- ordered RuGe0.25Si0.75 (space group P4/mmm), Ga at the Ge position (Ga(Ge)), site fraction 1/4: DFT-PBEsol density of states within about 0.4 eV of the Fermi level 0.188 states/eV per atom
- Sr2Cu3Ga4Ge (space group P-4m2), Si at the Ga position (Si(Ga)) (site 1 of 3), 12.5% Si doping: DFT-r2SCAN density of states within about 0.4 eV of the Fermi level 0.370 states/eV per atom
- ζ-Cu10Sn3 (space group P63/m), Sb at the Sn position (Sb(Sn)), site fraction 1/6: r²SCAN+rVV10+SOC density of states within about 0.4 eV of the Fermi level 0.223 states/eV per atom
- TaMoRh3Co3 (space group P-6m2), neutral Co vacancy (V(Co)), cell size N_atoms = 24: DFT (LDA) density of states within about 0.4 eV of the Fermi level 0.994 states/eV per atom, spin polarisation near the Fermi level -6.99 %, net spin moment of the cell 3.007 μB, largest spin moment on one atom 0.489 μB
- YSc2AlC (space group P4/mmm), Zr at the Y position (Zr(Y)), site fraction 1/8: DFT-PBEsol (remark: doubtful: the average over energy may be far from the value at the Fermi level itself, and can even change the other way) density of states within about 0.4 eV of the Fermi level 0.380 states/eV per atom
- Ti5Se4 (space group I4/m): DFT-r2SCAN density of states within about 0.4 eV of the Fermi level 0.746 states/eV per atom
- La5PdCu2 (space group Fmmm), neutral antisite Cu on the Pd sublattice (Cu(Pd)), cell size N_atoms = 32: DFT-PBEsol density of states within about 0.4 eV of the Fermi level 1.261 states/eV per atom
- Sc2ZrGaN (space group P4/mmm): SCAN density of states within about 0.4 eV of the Fermi level 0.501 states/eV per atom